TiSiO₄ (titanium orthosilicate) [#82], +1% biaxial strain in the (110) plane / PBE / lattice strain Δd/d0 of the (110) planes -1.487 %
tetragonal CoLa₂O₄ [#139], -2% biaxial strain in the (110) plane / PBE / lattice strain Δd/d0 of the (110) planes 2.260 %
Ge₃C [#115], -2.4% biaxial strain in the (110) plane / PBEsol / lattice strain Δd/d0 of the (110) planes 1.856 %
Ga₆PdLa [#123], -2.4% biaxial strain in the (110) plane / PBE / lattice strain Δd/d0 of the (110) planes 3.213 %
Zn2SSe [P-4m2], +2.4% biaxial strain in the (110) plane / PBE / lattice strain Δd/d0 of the (110) planes -2.805 %
RhLaGe₃ [#107], -1.5% biaxial strain in the (110) plane / r2SCAN / lattice strain Δd/d0 of the (110) planes 1.337 %
Zn₃CuNi₂ [#123], +2% biaxial strain in the (110) plane / PBEsol / lattice strain Δd/d0 of the (110) planes -2.249 %
InGa3Al2P6 [P-4m2], -1% biaxial strain in the (110) plane / PBEsol / lattice strain Δd/d0 of the (110) planes 0.973 %
Zr₂ScC₃ [#139], +1.5% biaxial strain in the (110) plane / LDA / lattice strain Δd/d0 of the (110) planes -0.661 %
Nd₂SbO₂ [#139], -1% biaxial strain in the (110) plane / PBE / lattice strain Δd/d0 of the (110) planes 0.458 %
Zr₂TiHfO₈ [#121], -0.75% biaxial strain in the (110) plane / PBE / lattice strain Δd/d0 of the (110) planes 0.983 %
AlW₂ [#136], +0.5% biaxial strain in the (110) plane / PBE / lattice strain Δd/d0 of the (110) planes -0.354 %
SmPd2Ga2 [I4/mmm], -2% biaxial strain in the (110) plane / LDA / lattice strain Δd/d0 of the (110) planes 3.370 %
TaTiBa₂O₆ [#123], -3% biaxial strain in the (110) plane / PBEsol / lattice strain Δd/d0 of the (110) planes 2.110 %
α-Ta5Si3 [I4/mcm], +0.5% biaxial strain in the (110) plane / r2SCAN / lattice strain Δd/d0 of the (110) planes -0.345 %
MgZnO2 [P-4m2], -0.8% biaxial strain in the (110) plane / PBE / lattice strain Δd/d0 of the (110) planes 1.110 %
K₂HF [#123], +2% biaxial strain in the (110) plane / PBEsol / lattice strain Δd/d0 of the (110) planes -0.819 %
Mo₂SrBaO₆ [#123], -1% biaxial strain in the (110) plane / PBEsol / lattice strain Δd/d0 of the (110) planes 0.827 %
rock-salt holmium arsenide, -3% biaxial strain in the (110) plane / PBEsol (remark: not the ground state; doubtful: the cells may be in different spin or electronic states, so their differences needn't come from the stated change) / lattice strain Δd/d0 of the (110) planes 2.033 %
TiNbSr₂O₆ [#123], -3% biaxial strain in the (110) plane / PBEsol / lattice strain Δd/d0 of the (110) planes 2.333 %
Ti₂HfSr₃O₉ [#123], -0.8% biaxial strain in the (110) plane / r2SCAN / lattice strain Δd/d0 of the (110) planes 0.519 %
Co₉NbTaTi [#99], +1.5% biaxial strain in the (110) plane / PBEsol / lattice strain Δd/d0 of the (110) planes -0.898 %
ordered Hf₀.₅Ti₀.₅O₂ [#113], -2.4% biaxial strain in the (110) plane / PBE / lattice strain Δd/d0 of the (110) planes 0.875 %
Ni₆FeMn [#123], -2.4% biaxial strain in the (110) plane / PBE / lattice strain Δd/d0 of the (110) planes 1.780 %